Calculated properties

| Compound | Space group | Case | Functional | Remark | Result |
|---|---|---|---|---|---|
| Ac2Sn2O7 | Fd-3m | - | HSE06 | - | computed band gap 3.91 eV |
| CsDySb₂Se₅ | Pnma | - | HSE06 | 4f levels left out | computed band gap 1.42 eV |
| Cs₂RbGaOS₂(111̄) | P2₁/c | - | r²SCAN | - | ionization potential 3.53 eV |
| ZnCN₂ (zinc cyanamide) | R3̄m | - | HSE06 | - | computed least direct gap 4.81 eV |
| ZrIn₂ | I4₁/amd | - | linear response in r²SCAN | - | electron-phonon coupling λ 0.23 |
| LiLa₃Y₃Al₃Se₁₄ | P3 | - | r²SCAN+rVV10 | - | shear modulus 28 GPa; Young's modulus 72 GPa |
| Cu₄Zn₃Al | Im3̄m | spin-orbit: if heavy | phonons alone in r²SCAN, at 300 K | - | phonon-limited resistivity at 300 K 4.74 μΩ cm; mean free path of electrons at 300 K in r2SCAN, with any correction for spin-orbit coupling 20.0 nm |
| NaTlSe | P3m1 | - | r²SCAN+rVV10 | - | net magnetic moment 0.00 μB per atom |